splitting of CH₂CNC* into co-products CH₂C* and CN* on the (0001) face of ruthenium was studied in RPBE//rev-vdW-DF2, where its activation energy from the adsorbed reactant equals 0.43 eV.

Within r²SCAN, substitution of Si by Cl at the coincidence interface formed by the Si-terminated (111) surface of CoSi₂ and the N-terminated (0001) surface of WC-type TaN (solute coverage 1 atom per 0.86 nm², 7:12 coincidence cell, 10.9° rotation, TaN strained -2.2% and -2.2%) (remark: not checked against measurements; an idealized interface, with no sites tried inside the TaN; a lower structure may exist; the clean interface may be only metastable) is found to have a solute segregation energy to the energetically preferred site from a substitutional site in bulk CoSi₂ (negative if bound) of -1.38 eV.

Within PBE0-D3(BJ)//ωB97X-D3(BJ), the gas-phase ion-pair formation e⁻ + CuCl(NCMe) → CuCl⁻ + MeCN⁺ + e⁻ (NCMe: acetonitrile) (remark: not checked against measurements) is found to have a 0 K thermochemical threshold energy of 12.20 eV.

The reaction [C2H3O2]* + Hf(MeCp)2Me(OMe) → Me* + [C2H3O2]Hf(MeCp)2(OMe)* (Hf(MeCp)2Me(OMe) = methoxo(methyl)bis(methylcyclopentadienyl)hafnium) at a full inhibitor layer of acetic acid (bound by AcOH → C2H3O2* + ½ H2; 7.4 per nm²) on clean (110) surface of tungsten (1.48 nm² surface unit cell, gas-phase pressure of 10 Pa) was studied in transition-state theory on r2SCAN+rVV10 (remark: not checked against measurements; from a constrained structure, not a true saddle; with estimated vibrations), where its log10 of the attempt frequency for reaction from the adsorbed state in s⁻¹ at 250 °C equals 9.7 and its log10 of the forward rate constant from the adsorbed state (s⁻¹) at 250 °C equals -58.7.

Within transition-state theory on r2SCAN-D4//PBE0-D3(BJ), the gas-phase reaction SnH3(NiPr2) → SnH4 + iPrN=CMe2 (remark: not checked against measurements) is found to have a log10 of the high-pressure-limit rate constant in s⁻¹ at 200 °C of -11.0, a log10 of the high-pressure-limit rate constant in s⁻¹ at 300 °C of -6.7 and a log10 of the high-pressure-limit rate constant in s⁻¹ at 400 °C of -3.7.

Ti segregated at the Σ9 (114)[1-10] symmetric tilt grain boundary in fcc Cu (Cu-site substitution, d = 1.0 Å from the GB plane, GB area per solute 1.08 nm²) was studied in r²SCAN (remark: this method missed its lab check), where its E_seg vs. substitutional solute in bulk Cu (E_seg < 0: segregation favored) equals -0.06 eV.

Within harmonic transition-state theory on RPBE//rev-vdW-DF2, CHOH* decomposition to CH* + OH* on an Si-terminated PtSi(011) slab with axes labelled so that b < a < c (remark: the surface itself rearranges) is found to have a common logarithm of the rate constant of the back reaction in s⁻¹ per site, at 300 °C and unit coverages of -3.9.

the gas-phase electron-impact dissociative ionization SnHCl + e⁻ → H⁺ + SnCl + 2e⁻ was studied in CCSD(T)//ωB97X-D3(BJ) (remark: not checked against measurements), where its 0 K thermochemical threshold energy equals 16.12 eV.

an O vacancy with added S near the interface of amorphous HfO2 on amorphous InGa3Zn2O8 (0.2 Å into the amorphous HfO2 from interface 1) was studied in HISS (remark: one site in one model; a metastable level in HSE06; includes a wider rearrangement of the stack; the same calculation in HSE06 missed its lab check), where its (+1/0) charge transition level above the a-InGa₃Zn₂O₈ VBM equals 2.38 eV.

Within ωB97X-D3(BJ), gaseous BCl3(OMe2) (name: trichloro(dimethyl ether)boron) is found to have a maximum Cl-B-O angle of 106 deg.

WCl5 adsorbed on fluorinated monoclinic HfO2(-111), with 18.3 F per nm² (coverage 0.76 per nm², intact) was studied in rev-vdW-DF2//r2SCAN+rVV10 (remark: not checked against measurements; the surface is metastable, as it has a lower form; a bond of the surface opens), where its adsorption energy, defined as E(adsorbate/surface) − E(surface) − E(free adsorbate) equals -1.02 eV.

Within optB88-vdW//rev-vdW-DF2, the conversion of adsorbed CH₂CHC(O)CHCHCHC and adsorbed oxygen into adsorbed CH₂CHC(O)CHCCHC and adsorbed OH on Rh(111) (remark: the same calculation in rev-vdW-DF2 missed its lab check) is found to have an ETS − EIS, with the reactants adsorbed separately as the initial state of 1.60 eV.

Within r2SCAN ΔSCF on r2SCAN+rVV10 geometries, an O atom (in C2H5O; bonded to C, and to Si of the surface) of reacted Si(OEt)4 (split into C6H15O3Si (on Si) and C2H5O (on Si)) on Si(100)-p(2×2) (clean, buckled dimers) (coverage = 0.85/nm2) (remark: its lab check passed, but had no case like this; other products may be lower) is found to have an O 1s BE (vs. E_vac of the adsorbate-free surface, one-point calibration to experiment) of 536.71 eV.

Within RPBE//rev-vdW-DF2, the reaction H2* + O* → OH* + H* on Si-terminated tetragonal MoSi2(112) (remark: the surface itself rearranges) is found to have an ETS − EIS, with the reactants adsorbed separately as the initial state of 0.84 eV.

Within optB88-vdW//PBE0-D3(BJ), the gas-phase reaction CH2CHCHO → CH2CHCO + H is found to have a ΔH_rxn at 298 K of 356.6 kJ/mol.

the gas-phase electron-impact dissociative ionization PH₂(SiH₃) + e⁻ → H⁺ + PH(SiH₃) + 2e⁻ was studied in CCSD(T)//ωB97X-D3(BJ) (remark: not checked against measurements), where its 0 K thermochemical threshold energy equals 17.05 eV.

A C atom (in C3H9Al; bonded to 3 H and Al; C-Al 2.03 Å) of the adsorbed product of the step O-SiMe3* + Al2Me6 → O-Al2Me5* + SiMe4 (earlier: SiMe3(NMe2) binds at O-H and loses NMe2 as HNMe2) on hydroxylated α-cristobalite SiO₂(101) (single silanols, 4.9 OH/nm²) (coverage = 0.61/nm2) was studied in r2SCAN ΔSCF on r2SCAN+rVV10 geometries (remark: not checked against measurements; the product may have lower forms), where its core-level C 1s binding-energy shift (relative to C bonded to 3 H and Al in gaseous Al2Me6) equals 0.48 eV, its initial-state part of the C 1s shift (relative to C bonded to 3 H and Al in gaseous Al2Me6) equals 1.36 eV and its final-state (screening) part of the C 1s shift (relative to C bonded to 3 H and Al in gaseous Al2Me6) equals -0.88 eV.

H2 adsorbed on Ir(111) precovered with 2.5 (MeCp) per nm² (1.61 nm² cell) was studied in rev-vdW-DF2, where its Bader charge on the adsorbate (net) equals 0.00 e, its Δφ on adsorption equals -0.01 eV and its highest harmonic wavenumber of the adsorbate equals 4278 cm^-1.

the gas-phase reaction SnH3(SiH3) → SnH2(SiH3) + H was studied in r2SCAN-D4//PBE0-D3(BJ), where its ΔH_diss(298 K) of the bond equals 298.7 kJ/mol.

a near-interface N dangling bond with mixed back bonds (two Si, one Ga) for Si₃N₄ on polar-oriented GaN (1.3 Å into the amorphous Si3N4 from interface 1, the Ga face, (0001), of GaN against Si3N4, total charge 0, reaction: N-H + H′2 → N-H′ + HH′) was studied in HSE06 + transition-state theory with a kT/h prefactor (remark: one path at one site in one model; an end point may not be fully relaxed; more than one step, with one saddle converged; not checked against measurements), where its log10 of the zero-point-energy-corrected forward reaction frequency in Hz (s⁻¹) at 125 °C equals -0.9 and its log10 of the zero-point-energy-corrected forward reaction frequency in Hz (s⁻¹) at 400 °C equals 5.0.

Within harmonic transition-state theory on optB88-vdW//rev-vdW-DF2, the reaction MoN(CO)2* → MoN(CO)* + CO* on Mo/N-terminated β-Mo2N(001) (remark: the same calculation in rev-vdW-DF2 missed its lab check on barriers; the barrier may be far too high, as the path may not begin at the reactant's lowest pose; the saddle is mainly another motion than the bond's breaking) is found to have a log10(kf/s⁻¹) at 200 °C of 5.7, a log10(kf/s⁻¹) at 300 °C of 6.9, a log10(kf/s⁻¹) at 400 °C of 7.7 and a common logarithm of the rate constant of the back reaction in s⁻¹ per site, at 300 °C and unit coverages of 8.2.

A Ga atom (bonded to 4 O; 3.96 Å from the defect) at interstitial H (charge +1; as a hydroxyl; nearest metals Zn at 2.5 Å, Zn at 2.7 Å, Zn at 2.8 Å, In at 2.9 Å and Ga at 3.6 Å) in amorphous oxide with a metal composition of In:Ga:Zn = 4:2:3 was studied in r²SCAN (remark: not checked against measurements; a learned potential made the glass; without the cell's charged background, about 0.2 eV higher per unit of positive charge; with the core hole its sign may differ), where its Ga 1s binding energy shift in the initial-state approximation, relative to the Ga mean in the pristine film equals 0.26 eV and its initial-state chemical shift of the Ga 1s XPS binding energy from the same atom's defect-free value equals -0.04 eV.

the reaction NiCp2(g) + 4 SiH3Cl(g) → NiSi2(s) + 2 CpH(g) + 2 SiCl2(g) + 5 H2(g) was studied in ωB97M(2) with measured sublimation enthalpies and rev-vdW-DF2's formation energy of the solid (remark: the same calculation in ωB97M-V missed its lab check), where its reaction enthalpy ΔH at T = 298 K equals 1.67 eV.

Within HSE06 on r2SCAN geometries, an O atom (bonded to 1 In and 1 Ga; to 1 In and 2 Ga without the defect; 3.39 Å from the defect) at an O vacancy (charge +2; the missing O was bonded to 1 In and 2 Ga; nearest metals In at 1.9 Å, Ga at 2.0 Å, Ga at 2.1 Å, In at 3.3 Å and In at 3.4 Å) in amorphous oxide of In and Ga in the atomic ratio 1:2 (remark: such values missed their lab check; a learned potential made the glass; includes a lasting rearrangement of the glass) is found to have a ¹⁷O C_Q of 5.69 MHz.

Within GGA-PBEsol, the band of the bend of NH bonded to two Si (mixed with the antisymmetric Si-N stretch of NH bonded to two Si; the higher in wavenumber of 2 such; 9 modes per cell) on β-Si3N4(0001) with 6.0 OH and 6.0 NH per nm² (1.5 nm² cell) (remark: such values missed their lab check in r2SCAN+rVV10) is found to have an intensity-weighted mean harmonic frequency of 1166 cm^-1.

Within PBE0-D3(BJ), gaseous Zr(hmds)(OMe)3 (hmds: bis(trimethylsilyl)amido) is found to have a d(Zr-N), centre to ligand of 2.081 Å, a d(Zr-O), centre to ligand of 1.918 Å, a q_IAO of the central Zr of 1.57 e and a q(Zr) of the central atom from Bader analysis of 2.60 e.

Within r²SCAN, a free-standing 1.12 nm thick (112) film of TaAs (tantalum monoarsenide) [I4₁md] (Ta-terminated upper face, dissimilar lower face, 10 atomic layers) (remark: this method missed its lab check on elements' work functions; magnetic here, unlike the bulk, perhaps spuriously) is found to have a WF (avg. of top and bottom faces) of 4.20 eV.

Within harmonic transition-state theory on optB88-vdW//rev-vdW-DF2, the reaction Ti(CH3CH(CH3)O)4(NH2)* → Ti(CH3CH(CH3)OH)(CH3CH(CH3)O)3(NH)* on N/Ti-terminated TiN(100) (remark: the same calculation in rev-vdW-DF2 missed its lab check on barriers) is found to have a log10(kf/s⁻¹) at 200 °C of -3.1, a log10(kf/s⁻¹) at 300 °C of -0.2, a log10(kf/s⁻¹) at 400 °C of 1.8 and a lg(k_rev/s⁻¹) at 300 °C of 10.8.

Within r²SCAN, an O vacancy (charge +1; the missing O was bonded to 1 In and 2 Ga; nearest metals Ga at 1.9 Å, Ga at 2.0 Å, In at 2.5 Å, In at 2.9 Å and Ga at 3.2 Å) in amorphous oxide of In and Ga in the atomic ratio 1:1 (remark: not checked against measurements; a learned potential made the glass; it may ionize in a larger cell; this form is never the stable one in HSE06) is found to have a standard deviation of the complete electron paramagnetic resonance line shape from hyperfine coupling to indium, gallium and hydrogen nuclei of 59.8 mT, a standard deviation of the full EPR spectrum due to In, Ga and H hyperfine splittings excluding the largest-contributing nucleus of 28.2 mT and a spin participation ratio (as a fraction of a cell of about 180 atoms) of 0.049.

Within ωB97X-D3(BJ), gaseous FeCpCl(CO)⁻ (quartet, anion of: carbonylchloro(cyclopentadienyl)iron) (remark: a ground state's spin is unsure) is found to have a minimum Fe–C distance between central atom and ligand of 1.814 Å, a maximum Fe–C distance (central atom to ligand) of 2.568 Å, a Fe-Cl internuclear distance of 2.376 Å, a carbon–iron–chlorine angle of 105 deg, a C–Fe–Cp(centroid) of 129 deg and a Cl–Fe–Cp(centroid) of 125 deg.

monoclinic ZrO₂, space group P21/c, doped with yttrium (6.25% of cation sites) and containing 1.56% compensating oxygen vacancies (relaxed lattice parameters and positions (zero stress), one Zr₃₀Y₂O₆₃ SQS, no configurational averaging) was studied in HSE06, where its mean strain-clamped static permittivity, electronic plus ionic equals 19.0, its mean electronic dielectric constant equals 4.43, its minimum principal static dielectric constant (clamped, constant strain) equals 16.4, its intermediate principal value of the clamped static dielectric tensor equals 19.4 and its largest eigenvalue of the static dielectric tensor at fixed strain equals 21.0.

gaseous AsH2I (name: iodoarsine) was studied in r2SCAN-D4//ωB97X-D3(BJ) (remark: this method's mean absolute error is over its lab check's limit), where its ionization energy without geometry relaxation equals 9.14 eV.